Computed values

SiH(NMe2)3 adsorbed on Ge(100)-(2×1), with one OH and one H on each dimer, and every OH on the same side of the row, non-dissociative adsorption, θ = 0.78 nm⁻² by HSE06-D3//r2SCAN+rVV10 (remark: not checked against measurements; at best metastable, as a reacted form is lower in r2SCAN+rVV10) → adsorption energy (negative if bound) -0.85 eV
SiH4 adsorbed on Ru/Si-terminated CsCl-type RuSi(110) precovered with 14.4 Si per nm², 0.97 nm² cell by rev-vdW-DF2 (remark: this method missed its lab check on clean surfaces) → adsorption energy E_ads (negative = bound) -0.22 eV
SiH(NMe2)3 adsorbed on bare monoclinic HfO2(001), non-dissociative adsorption, θ = 0.95 nm⁻² by ωB97M-V//r2SCAN+rVV10 (remark: not checked against measurements; the surface is metastable, as it has a lower form; at best metastable, as a reacted form is lower in r2SCAN+rVV10; a bond of the surface opens) → adsorption energy (negative if bound) -2.71 eV
1,3-cyclohexadiene on the Rh(111) surface with 3.0 PF3/nm² preadsorbed, 1.01 nm² cell, chd: 1,3-cyclohexadiene by r2SCAN+rVV10//rev-vdW-DF2 (remark: the same calculation in rev-vdW-DF2 missed its lab check on clean surfaces; the slab's lower magnetic state isn't used) → adsorption energy E_ads (negative = bound) -2.73 eV, ΔE_ads relative to the clean surface (positive = weaker adsorption) 0.08 eV
ScBr3 adsorbed on the Al/Sc-terminated (111) surface of Al3Sc precovered with Al at 16.4 nm⁻², simulation cell of 1.16 nm² in the surface plane by r2SCAN+rVV10//rev-vdW-DF2 (remark: the same calculation in rev-vdW-DF2 missed its lab check on clean surfaces; the surface itself rearranges) → adsorption energy E_ads (negative = bound) -2.79 eV, ΔE_ads relative to the clean surface (positive = weaker adsorption) 0.58 eV
N2O adsorbed on GaN(0001), with OH on three in four of the top Ga atoms and H2O on the rest, coverage 0.95 per nm², intact by rev-vdW-DF2//r2SCAN+rVV10 (remark: not checked against measurements; the slab has an unscreened polarization field; the surface is metastable, as it has a lower form) → adsorption energy (negative if bound) -0.22 eV
H2O adsorbate on the RhAl(110) slab with mixed Al–Rh termination and a pre-existing adlayer of 6.9 Al(CH3) units per nm², simulation cell of 1.01 nm² in the surface plane by optB88-vdW//rev-vdW-DF2 (remark: the same calculation in rev-vdW-DF2 missed its lab check on clean surfaces) → adsorption energy E_ads (negative = bound) -0.19 eV
Al(CH3)3 on Al/Ni-terminated NiAl(110) with 1.2 dmap nm⁻² preadsorbed, 1.64 nm² cell, dmap: 1-dimethylamino-2-propoxide by rev-vdW-DF2 (remark: this method missed its lab check on clean surfaces; the layer rearranges into a lower form than its reference; the search may have missed a lower arrangement of the layer) → adsorption energy E_ads (negative = bound) -1.03 eV